Computed values

Al5Zn2Ta (C2/m)
functional: r2SCAN meta-GGA
energy of formation: -0.1 eV/atom

NbCs3Po4 (I-43m)
functional: r2SCAN+rVV10
electrons per atom (filled shells, Cs 5p): 6.0
band centre from the valence band top (filled shells, Cs 5p): -8.54 eV
electrons per atom (filled shells, Nb 4d): 4.0
band centre from the valence band top (filled shells, Nb 4d): -1.58 eV
electrons per atom (filled shells, Po 6p): 4.7
band centre from the valence band top (filled shells, Po 6p): -1.14 eV

Ga20Mo4Te (I4/m)
functional: r2SCAN meta-GGA
field gradient Vzz (Mo): 3.62 ×10²¹ V/m²
field gradient's asymmetry (Mo): 0.62
quadrupole coupling size (Mo): 1.92 MHz
highest NQR line (Mo): 0.542 MHz
field gradient Vzz (Te): -10.4 ×10²¹ V/m²
field gradient's asymmetry (Te): 0.00

BaYGa (P4/nmm)
functional: r2SCAN meta-GGA
wavelength (dip in reflectance): 400 nm
reflectance (dip in reflectance): 43 %

SnY4GeC (Cmcm)
functional: r2SCAN meta-GGA
interband ε2 (3 eV): 9.3
interband ε2 (5 eV): 7.4

Ba2IrAgC (P4/mmm)
functional: r2SCAN meta-GGA
permittivity at 633 nm (ε1): -3.1
permittivity at 633 nm (ε2): 14

PtRhCo4 (Cmcm)
functional: r2SCAN meta-GGA
nearest neighbours (Co–Co): 2.52 Å
nearest neighbours (Co–Rh): 2.54 Å
nearest neighbours (Co–Pt): 2.55 Å

NaPr2S2O8F3 (C2/c)
functional: r2SCAN meta-GGA
hole mass (along b): 4.8 m_e
hole mass (along c): 13 m_e

C10H16Cl6 (C2/c)
functional: r2SCAN+rVV10
nearest neighbours (C–H): 1.09 Å
nearest neighbours (C–Cl): 1.80 Å

ZrBiS2 (R-3m)
functional: r2SCAN meta-GGA
wavelength (dip in reflectance): 520 nm
reflectance (dip in reflectance): 32 %

CsPuP2O8 (P-3)
functional: r2SCAN+U
site moments (Pu): 2.86 μB

Sn2CuPd (P21/m)
functional: r2SCAN meta-GGA
reflectance (450 nm): 64 %
reflectance (550 nm): 68 %
reflectance (633 nm): 72 %
reflectance (650 nm): 72 %